DFT results

Q: What does optB88-vdW give for AlCdCuS3 (Cm, #8)?
A: The mean atomic volume is 21.3 Å3/atom.